Calculated properties

With r²SCAN, we obtain for Nb4 Ta3 W2 (space group P-3m1) (on the lattice of Nb4W2Mo3) (remark: doubtful: the result may have an error that comes from the set-up or the analysis) a first-shell ⟨d⟩ at the Ta site of 2.930 angstrom.